In the lab, CaMnO3 (orthorhombic perovskite, Pnma) shows an ordered moment of 2.75 μB (for Mn). When CaMnO3 [I4/mcm] is calculated with hybrid DFT (HSE06), the largest absolute integrated magnetization in any Mn atomic sphere is 2.55 Bohr magnetons. We ran DFT (r2SCAN) on cubic CaAu₃Ga [Pa-3, No. 205] and found that its mean Bader charge on calcium atoms is 1.45 e, its mean Bader charge on gold atoms is -0.66 e and its mean Bader charge on gallium atoms is 0.55 e. When rhombohedral Ca₂YAg₉ [R-3m, No. 166] is calculated with DFT (r2SCAN), the ε′(633 nm) is -14 and the ε″(633 nm) is 6.3. When rhombohedral Zr₂Be₁₇ [R-3m, No. 166] is calculated with DFT (r2SCAN), the ε_2 at 0.5 eV excluding the intraband (Drude) term is 51, the ε_2 at 0.75 eV excluding the intraband (Drude) term is 33, the ε_2 at 1 eV excluding the intraband (Drude) term is 27, the ε_2 at 1.25 eV excluding the intraband (Drude) term is 26, the ε_2 at 1.5 eV excluding the intraband (Drude) term is 23 and the ε_2 at 2 eV excluding the intraband (Drude) term is 19. We ran r²SCAN+rVV10 shifted to the HSE06 gap on monoclinic Rb₅H₃Cl₂ [C2/m, No. 12] and found that its long-wavelength index of refraction is 1.58, its electronic dielectric constant is 2.49, its index of refraction at 589 nm is 1.61, its optical anisotropy Δn in the long-wavelength limit is 0.003, its birefringence value (Δn) at λ = 589 nm is 0.002 and its Abbe number is 26. We ran DFT (r2SCAN) on cubic TiNbVAl [F-43m, No. 216] and found that its shortest Nb–V bond length is 2.76 Å, its shortest Ti–Al bond length is 2.76 Å and its shortest Ti–Nb bond length is 2.76 Å. When orthorhombic Rb₂PdWS₄ [Fddd, No. 70] is calculated with r²SCAN+rVV10, the m_e* (DOS) is 2.0 m₀, the conduction-band effective DOS at 300 K is 7.3e+19 per cm³, the energy separation to the next conduction band is 0.00 eV, the effective mass of holes is 1.8 m₀, the hole DOS effective mass is 2.7 m₀ and the effective valence band density of states (300 K) is 1.1e+20 per cm³. When tetragonal K₂Li(NH₂)₃ [P4₂/m, No. 84] is calculated with DFT (r2SCAN), the m_e* (DOS) is 0.53 m₀, the conduction-band effective DOS at 300 K is 9.6e+18 per cm³, the energy separation to the next conduction band is 0.93 eV, the effective mass of holes is 17 m₀, the hole DOS effective mass is 17 m₀ and the effective valence band density of states (300 K) is 1.8e+21 per cm³. When monoclinic Ta₂Nb₃Ru₂ [C2/m, No. 12] is calculated with DFT (r2SCAN), the ε′(633 nm) is -4.6 and the ε″(633 nm) is 33. When monoclinic RbCuAu₂S₂ [C2/m, No. 12] is calculated with r²SCAN+rVV10, the heat of formation is -0.52 eV per atom. When orthorhombic PdSiTe₄ [Cmc2₁, No. 36] is calculated with r²SCAN+rVV10, the small-sphere absorption in water over the 400–700 nm range is 16 μm²/μm³ and the small-sphere absorption in water over the 700–1350 nm range is 3.9 μm²/μm³. When TlSrMnBr5 [C2/c] is calculated with r²SCAN+U+rVV10 shifted to the HSE06 gap, the n (λ = 589 nm, E at 8° to c) is 1.84, the 589 nm index of refraction with vibration direction approximately normal to (100) is 1.87 and the refractive index at 589 nm for light polarized along b is 1.89. We ran DFT (r2SCAN) on orthorhombic PbHfO₃ [Pbam, No. 55] and found that its average Bader volume per Pb atom is 20.5 Å³, its average Bader volume per Hf atom is 9.9 Å³ and its average Bader volume per O atom is 13.4 Å³. When tetragonal Ba₂MgAu₄Ge₃ [P-4m2, No. 115] is calculated with DFT (r2SCAN), the λ at the reflectance dip is 440 nm and the reflectance at the local minimum of the reflection spectrum is 47 %. When Ca2Sc2Sn2O [I4/mmm] is calculated with DFT (r2SCAN), the ω_p is 1.53 eV, the v_F,rms is 4.47 ×10⁵ m/s, the ρλ is 109 ×10⁻¹⁶ Ω m², the minimum unscreened plasma frequency is 1.18 eV, the plasma frequency along the direction where it is highest is 1.69 eV and the product of resistivity and electron mean free path along the most favourable axis is 91.4 ×10⁻¹⁶ Ω m². When tetragonal La₂MgRuC [P4/mmm, No. 123] is calculated with DFT (r2SCAN), the energy width ΔE of the hyperbolic window is 0.00 eV and the mean imaginary dielectric constant ε₂ due to interband transitions at wavelengths of 800 to 2500 nm is 30.